crystal, symmetry, functional, C44 [GPa], polarization-averaged intraband plasma energy [eV], ρ0λ averaged over transport directions [10⁻¹⁶ Ω m²], νH, longitudinal wave speed cL in a polycrystal [km s⁻¹], "speed of sound (shear waves, polycrystal) [km s⁻¹]"
PdSiTe, F-43m, DFT (PBEsol), 9.94, 2.338, 46.33, 0.431, 4.165, 1.452